First-principles data

DFT (r2SCAN) gives P42/nmc-phase HfO2 whose cation sites are 12.5% Eu and whose O sites are 3.12% vacant, the vacancies compensating the dopant (fully relaxed Hf28Eu4O62 supercell, one special quasi-random structure) (remark: not checked against measurements; the tetragonal cell is distorted, and is tetragonal only on average) a minimum pseudocubic lattice parameter of 5.137 Å, a pseudocubic lattice parameter bpc, with apc ≤ bpc ≤ cpc of 5.138 Å and a longest pseudocubic lattice constant of 5.158 Å.
DFT (r2SCAN) gives P42/nmc-phase HfO2 whose cation sites are 6.25% Gd and whose O sites are 1.56% vacant, the vacancies compensating the dopant (Hf30Gd2O63 SQS supercell, one configuration, matched to the polar phase's (111) plane at -3% biaxial strain, own lowest-energy orientation) (remark: not checked against measurements; the tetragonal cell is distorted, and is tetragonal only on average) a minimum pseudocubic lattice parameter of 5.127 Å, a pseudocubic lattice parameter bpc, with apc ≤ bpc ≤ cpc of 5.149 Å and a longest pseudocubic lattice constant of 5.286 Å.
DFT (r2SCAN) predicts that P42/nmc-phase HfO2 whose cation sites are 18.8% La and whose O sites are 4.69% vacant, the vacancies compensating the dopant (fully relaxed Hf26La6O61 supercell, one special quasi-random structure) (remark: not checked against measurements; the tetragonal cell is distorted, and is tetragonal only on average) has a minimum pseudocubic lattice parameter of 5.176 Å, a pseudocubic lattice parameter bpc, with apc ≤ bpc ≤ cpc of 5.193 Å and a longest pseudocubic lattice constant of 5.245 Å.
DFT (PBEsol) gives t-Hf0.75Zr0.25O2 (space group P42/nmc) with uncompensated vacancies on 4.69% of the O sublattice (fully relaxed Hf24Zr8O61 supercell, one special quasi-random structure) (remark: not checked against measurements) a minimum pseudocubic lattice parameter of 5.041 Å, a pseudocubic lattice parameter bpc, with apc ≤ bpc ≤ cpc of 5.047 Å and a longest pseudocubic lattice constant of 5.151 Å.
DFT (r2SCAN) predicts that In/Ta co-doped tetragonal HfO2 (P42/nmc) with 6.25% In and 6.25% Ta on the cation sites (fully relaxed Hf28In2Ta2O64 supercell, one special quasi-random structure) (remark: not checked against measurements) has a minimum pseudocubic lattice parameter of 5.068 Å, a pseudocubic lattice parameter bpc, with apc ≤ bpc ≤ cpc of 5.070 Å and a longest pseudocubic lattice constant of 5.225 Å.
DFT (r2SCAN) predicts that the polar Pca2₁ phase of HfO2 with 3.12 cat.% Ca and compensating vacancies on 1.56% of O sites (Hf31CaO63 SQS supercell, one configuration, matched to the polar phase's (001) plane at +3% biaxial strain, own lowest-energy orientation) (remark: not checked against measurements) has a minimum pseudocubic lattice parameter of 4.962 Å, a pseudocubic lattice parameter bpc, with apc ≤ bpc ≤ cpc of 5.185 Å and a longest pseudocubic lattice constant of 5.409 Å.
DFT (LDA) gives tetragonal P42/nmc Hf0.5Zr0.5O2 with Ce substituting 12.5% of the cations (Hf14Zr14Ce4O64 SQS supercell, one configuration, matched to the polar phase's (001) plane at 0% biaxial strain, own lowest-energy orientation) (remark: not checked against measurements) a minimum pseudocubic lattice parameter of 5.050 Å, a pseudocubic lattice parameter bpc, with apc ≤ bpc ≤ cpc of 5.052 Å and a longest pseudocubic lattice constant of 5.230 Å.
DFT (r2SCAN) predicts that monoclinic (P21/c) ZrO2 with Gd on 6.25% of the cation sites and compensating vacancies on 1.56% of the O sites (clamped to the polar phase's (111) plane at +1% biaxial strain, in its own lowest orientation, one quasi-random Zr30Gd2O63 cell) (remark: not checked against measurements) has a minimum pseudocubic lattice parameter of 5.006 Å, a pseudocubic lattice parameter bpc, with apc ≤ bpc ≤ cpc of 5.146 Å and a longest pseudocubic lattice constant of 5.340 Å.
DFT (PBEsol) predicts that antipolar orthorhombic (Pbca) Hf0.5Zr0.5O2 doped with 6.25 cat.% Dy, charge-compensated by oxygen vacancies on 1.56% of the O sites (fully relaxed Hf15Zr15Dy2O63 supercell, one special quasi-random structure) (remark: not checked against measurements) has a minimum pseudocubic lattice parameter of 5.024 Å, a pseudocubic lattice parameter bpc, with apc ≤ bpc ≤ cpc of 5.088 Å and a longest pseudocubic lattice constant of 5.247 Å.
hybrid DFT (HSE06) gives tetragonal (P42/nmc) HfO2 doped with 12.5 cation% Ce clustered on neighboring cation sites (Hf28Ce4O64 supercell, zero stress) (remark: not checked against measurements; the tetragonal cell is distorted, and is tetragonal only on average) a minimum pseudocubic lattice parameter of 5.109 Å, a pseudocubic lattice parameter bpc, with apc ≤ bpc ≤ cpc of 5.139 Å and a longest pseudocubic lattice constant of 5.248 Å.
DFT (r2SCAN) predicts that Si-doped t-ZrO2 (P42/nmc) with 6.25% cation substitution and 3.12% of O sites vacant, the vacancies left uncompensated (fully relaxed Zr30Si2O62 supercell, one special quasi-random structure) (remark: not checked against measurements) has a minimum pseudocubic lattice parameter of 5.069 Å, a pseudocubic lattice parameter bpc, with apc ≤ bpc ≤ cpc of 5.073 Å and a longest pseudocubic lattice constant of 5.201 Å.
DFT (PBEsol) predicts that ZrO2:Si (6.25 cat%) in the monoclinic P21/c phase (Zr30Si2O64 SQS supercell, one configuration, matched to the polar phase's (111) plane at +3% biaxial strain, own lowest-energy orientation) (remark: not checked against measurements) has a minimum pseudocubic lattice parameter of 4.986 Å, a pseudocubic lattice parameter bpc, with apc ≤ bpc ≤ cpc of 5.187 Å and a longest pseudocubic lattice constant of 5.291 Å.
DFT (r2SCAN) predicts that ZrO2:Ti (25 cat%) in the monoclinic P21/c phase (fully relaxed Zr24Ti8O64 supercell, one special quasi-random structure) (remark: not checked against measurements) has a minimum pseudocubic lattice parameter of 5.078 Å, a pseudocubic lattice parameter bpc, with apc ≤ bpc ≤ cpc of 5.131 Å and a longest pseudocubic lattice constant of 5.306 Å.
DFT (PBEsol) predicts that (Ga, F)-codoped Pbcn Hf0.5Zr0.5O2 with 3.12% of the cations replaced by Ga and 1.56% of the anions by F (fully relaxed Zr16Hf15GaO63F supercell, one special quasi-random structure) (remark: not checked against measurements) has a minimum pseudocubic lattice parameter of 4.940 Å, a pseudocubic lattice parameter bpc, with apc ≤ bpc ≤ cpc of 5.190 Å and a longest pseudocubic lattice constant of 5.687 Å.
DFT (PBEsol) gives tetragonal (P42/nmc) ZrO2 with Ti on 6.25% of the cation sites (clamped to the polar phase's (111) plane at +2% biaxial strain, in its own lowest orientation, one quasi-random Zr30Ti2O64 cell) (remark: not checked against measurements) a minimum pseudocubic lattice parameter of 5.071 Å, a pseudocubic lattice parameter bpc, with apc ≤ bpc ≤ cpc of 5.093 Å and a longest pseudocubic lattice constant of 5.231 Å.
DFT (PBEsol) predicts that Sn-doped t-HfO2 (P42/nmc) with 6.25% cation substitution and 3.12% of O sites vacant, the vacancies left uncompensated (fully relaxed Hf30Sn2O62 supercell, one special quasi-random structure) (remark: not checked against measurements) has a minimum pseudocubic lattice parameter of 5.058 Å, a pseudocubic lattice parameter bpc, with apc ≤ bpc ≤ cpc of 5.064 Å and a longest pseudocubic lattice constant of 5.184 Å.
DFT (PBEsol) gives 12.5 cat.% P-doped tetragonal Hf0.5Zr0.5O2 (P42/nmc) with compensating vacancies on 3.12% of cation sites (fully relaxed Zr14Hf13P4O64 supercell, one special quasi-random structure) (remark: not checked against measurements; the tetragonal cell is distorted, and is tetragonal only on average) a minimum pseudocubic lattice parameter of 5.024 Å, a pseudocubic lattice parameter bpc, with apc ≤ bpc ≤ cpc of 5.030 Å and a longest pseudocubic lattice constant of 5.266 Å.
DFT (LDA) gives antipolar orthorhombic (Pbca) ZrO2 with Nd on 6.25% of the cation sites and compensating vacancies on 1.56% of the O sites (stress-free, one quasi-random Zr30Nd2O63 cell) (remark: not checked against measurements) a minimum pseudocubic lattice parameter of 5.012 Å, a pseudocubic lattice parameter bpc, with apc ≤ bpc ≤ cpc of 5.068 Å and a longest pseudocubic lattice constant of 5.231 Å.
r2SCAN+rVV10 predicts that m-HfO2 (P21/c) (epitaxially strained to the (111) plane of the polar phase at +2% biaxial strain, in its own lowest-energy orientation) (remark: not checked against measurements) has a minimum pseudocubic lattice parameter of 4.931 Å, a pseudocubic lattice parameter bpc, with apc ≤ bpc ≤ cpc of 5.094 Å and a longest pseudocubic lattice constant of 5.301 Å.
DFT (PBEsol) gives Y/Ge co-doped HfO2 (12.5/6.25 cat.%, antipolar o-phase, Pbca) with 3.12% of its O sites vacant for charge balance (fully relaxed Hf26Y4Ge2O62 supercell, one special quasi-random structure) (remark: not checked against measurements) a minimum pseudocubic lattice parameter of 5.050 Å, a pseudocubic lattice parameter bpc, with apc ≤ bpc ≤ cpc of 5.083 Å and a longest pseudocubic lattice constant of 5.214 Å.
DFT (PBEsol) predicts that carbon-doped Hf0.5Zr0.5O2, antipolar orthorhombic phase (Pbca), dopant concentration 6.25% of cation sites (fully relaxed Hf15Zr15C2O64 supercell, one special quasi-random structure) (remark: not checked against measurements) has a minimum pseudocubic lattice parameter of 5.023 Å, a pseudocubic lattice parameter bpc, with apc ≤ bpc ≤ cpc of 5.068 Å and a longest pseudocubic lattice constant of 5.222 Å.
DFT (LDA) predicts that the polar Pca2₁ phase of Hf0.5Zr0.5O2 with 6.25 cat.% Y and compensating vacancies on 1.56% of O sites (Hf15Zr15Y2O63 SQS supercell, one configuration, matched to the polar phase's (001) plane at +1% biaxial strain, own lowest-energy orientation) (remark: not checked against measurements) has a minimum pseudocubic lattice parameter of 4.984 Å, a pseudocubic lattice parameter bpc, with apc ≤ bpc ≤ cpc of 5.062 Å and a longest pseudocubic lattice constant of 5.259 Å.
DFT (PBEsol) predicts that antipolar o-Hf0.5Zr0.5O2 (Pbca) with 9.38% of cation sites occupied by Al and 9.38% by P (fully relaxed Hf13Zr13Al3P3O64 supercell, one special quasi-random structure) (remark: not checked against measurements) has a minimum pseudocubic lattice parameter of 4.950 Å, a pseudocubic lattice parameter bpc, with apc ≤ bpc ≤ cpc of 5.111 Å and a longest pseudocubic lattice constant of 5.199 Å.
DFT (PBEsol) predicts that P42/nmc-phase Hf0.5Zr0.5O2 whose cation sites are 3.12% Mg and whose O sites are 1.56% vacant, the vacancies compensating the dopant (Zr16Hf15MgO63 SQS supercell, one configuration, matched to the polar phase's (111) plane at 0% biaxial strain, own lowest-energy orientation) (remark: not checked against measurements) has a minimum pseudocubic lattice parameter of 5.055 Å, a pseudocubic lattice parameter bpc, with apc ≤ bpc ≤ cpc of 5.059 Å and a longest pseudocubic lattice constant of 5.168 Å.